When a neutral missing palladium atom in Sc$_4$Pd$_2$NiZn (space group R-3m) (periodic cell with 32 atoms) is calculated with DFT (PBEsol), the density of states within about 0.4 eV of the Fermi level is 0.779 states/eV per atom.
When a neutral missing vanadium atom in VAu (space group P4/nmm) (periodic cell with 32 atoms) is calculated with DFT (PBEsol), the density of states within about 0.4 eV of the Fermi level is 1.067 states/eV per atom.
We ran MS-PBEl on antiperovskite La3AlN (space group Pm-3m) and found that its density of states within about 0.4 eV of the Fermi level is 0.534 states/eV per atom.
We ran AM05 on a phosphorus-on-nitrogen substitution in CaNiN (space group P4$_2$/mmc) (1 out of 8) and found that its density of states within about 0.4 eV of the Fermi level is 0.501 states/eV per atom.
When a platinum-on-silver substitution (next to 12 Ag) in Ag$_2$Al (space group P4/nmm) (1 out of 16) is calculated with DFT (r2SCAN) (remark: doubtful), the density of states within about 0.4 eV of the Fermi level is 0.356 states/eV per atom.
When a germanium-on-indium substitution in ScPtPdIn (space group F-43m) (1 out of 8) is calculated with HSEsol, the density of states within about 0.4 eV of the Fermi level is 0.366 states/eV per atom.
When a hafnium-on-scandium substitution (next to 4 Cu, 7 Ga and 4 Sc) in Sc$_3$Cu$_2$Ga$_3$ (space group Cmcm) (1 out of 18) is calculated with r2SCAN+SOC, the density of states within about 0.4 eV of the Fermi level is 0.560 states/eV per atom.
When La$_4$CuO$_7$ (space group C2/m) is calculated with DFT (r2SCAN), the density of states within about 0.4 eV of the Fermi level is 0.060 states/eV per atom.
We ran DFT (r2SCAN) on La$_2$Pt$_4$Al$_3$Si (space group C222) and found that its density of states within about 0.4 eV of the Fermi level is 0.527 states/eV per atom.
When a neutral native scandium interstitial in ScCu$_6$O$_8$ (space group Fm-3m) (periodic cell with 30 atoms) is calculated with DFT (PBEsol), the density of states within about 0.4 eV of the Fermi level is 0.434 states/eV per atom.
When Ge substituting for Al (next to 10 Al and 3 Co) in Co2Al5 (space group P63/mmc) (1 in 20) is calculated with hybrid DFT (HSE06), the density of states within about 0.4 eV of the Fermi level is 0.188 states/eV per atom.
We ran r2SCAN+SOC on a neutral nitrogen interstitial in Ca$_2$ScPd$_4$Ge$_3$ (space group P-4m2) (periodic cell with 30 atoms) and found that its density of states within about 0.4 eV of the Fermi level is 0.504 states/eV per atom.